DFT results

We ran DFT (PBEsol) on MgCr5Te3Se5 [Cm] and found that its spin polarisation of the electronic states near the Fermi level is 81.09 % and its largest atomic spin magnetic moment is 3.328 μ_B. We ran HSE06 hybrid DFT on Au5Zn2Al2 [C2/m] and found that its calculated band gap is 0.00 eV.